DFT results

When unstrained MgSiO3 (clinoenstatite, P21/c) is measured, the refractive index is 1.654 (at 589 nm). HSE06+BSE gives MgSiO3 [C2/m] (+1.6% biaxial strain in the (001) plane) a binding energy of the lowest direct exciton of 0.806 eV, an energy of the lowest bright exciton of 5.812 eV and a refractive index at 589 nm with excitons of 1.749. HSE06+BSE predicts that hafnon (hafnium orthosilicate) (+1% strain applied along the [001] axis) has a binding energy of the lowest direct exciton of 1.008 eV, an energy of the lowest bright exciton of 6.600 eV and a refractive index at 589 nm with excitons of 2.015. HSE06+BSE gives orthorhombic CsK$_3$Cl$_4$ [Cmmm, orthorhombic] (ε$_{biax}$ = +1.5% in the (010) plane) a binding energy of the lowest direct exciton of 1.151 eV, an energy of the lowest bright exciton of 4.970 eV and a refractive index at 589 nm with excitons of 1.694. HSE06+BSE predicts that tetragonal BeCN$_2$ [I-4m2, tetragonal] has a binding energy of the lowest direct exciton of 1.213 eV and a refractive index at 589 nm with excitons of 2.004. Experimentally, YVO4 (I41/amd) has a refractive index of 2.1 (tetragonal, single crystal, average index). HSE06+BSE gives tetragonal yttrium vanadate [I4$_1$/amd, tetragonal] a binding energy of the lowest direct exciton of 1.337 eV, an energy of the lowest bright exciton of 3.638 eV and a refractive index at 589 nm with excitons of 2.076. HSE06+BSE predicts that rhombohedral cesium hexachloroantimonate(V) [R-3, rhombohedral] (ε$_{biax}$ = -1.2% in the (0001) plane) has a binding energy of the lowest direct exciton of 2.090 eV and an energy of the lowest bright exciton of 2.000 eV. G0W0+BSE gives orthorhombic CsHO [Cmc2$_1$, orthorhombic] a binding energy of the lowest direct exciton of 0.655 eV and a refractive index at 589 nm with excitons of 1.718. HSE06+BSE predicts that monoclinic hafnium zirconate [Pc, monoclinic] (ε$_{biax}$ = +1% in the (001) plane) has a binding energy of the lowest direct exciton of 0.623 eV, an energy of the lowest bright exciton of 5.170 eV and a refractive index at 589 nm with excitons of 2.302. As measured, unstrained AlAsO4 (trigonal, P3121) has a refractive index of 1.596 (at 589.6 nm). HSE06+BSE predicts that α-aluminium arsenate (ε$_{biax}$ = +1.5% in the (0001) plane) has a binding energy of the lowest direct exciton of 1.545 eV, an energy of the lowest bright exciton of 5.209 eV and a refractive index at 589 nm with excitons of 1.650. HSE06+BSE gives trigonal Cd$_2$MnI$_6$ [P-31m, trigonal] a binding energy of the lowest direct exciton of 0.590 eV, an energy of the lowest bright exciton of 3.079 eV and a refractive index at 589 nm with excitons of 2.399. HSE06+BSE predicts that MgCN2 [P63/mmc] (-1.2% uniaxial strain along [1-100]) has a binding energy of the lowest direct exciton of 1.228 eV and a refractive index at 589 nm with excitons of 1.931. HSE06+BSE predicts that tetragonal strontium selenate [I4$_1$/a, tetragonal] (ε$_{biax}$ = -0.75% in the (001) plane) has a binding energy of the lowest direct exciton of 1.733 eV and a refractive index at 589 nm with excitons of 1.814. HSE06+BSE predicts that rhombohedral sodium tantalum oxide [R-3, rhombohedral] has a binding energy of the lowest direct exciton of 1.616 eV, an energy of the lowest bright exciton of 4.732 eV and a refractive index at 589 nm with excitons of 2.001. HSE06+BSE gives vacancy-ordered double perovskite Rb2TiCl6 [Fm-3m] a binding energy of the lowest direct exciton of 1.953 eV and an energy of the lowest bright exciton of 2.030 eV. HSE06+BSE predicts that cubic Cs$_2$KSbF$_6$ [Fm-3m, cubic] has a binding energy of the lowest direct exciton of 1.546 eV, an energy of the lowest bright exciton of 3.914 eV and a refractive index at 589 nm with excitons of 1.709. HSE06+BSE predicts that rhombohedral carbon oxysulfide [R3m, rhombohedral] has a binding energy of the lowest direct exciton of 4.206 eV and an energy of the lowest bright exciton of 4.853 eV.